Simulation summary

[DFT-PBEsol] trigonal CuNi₇Sn₈ (space group P3̄m1): bulk elastic modulus = 124 GPa